DFT results

* gas-phase ion-pair formation e⁻ + Bi(vinyl)2 → Bi(vinyl)⁺ + C2H3⁻ + e⁻: ωB97M-V//ωB97X-D3(BJ) (remark: not checked against measurements) reaction threshold energy from thermochemistry at 0 K 8.95 eV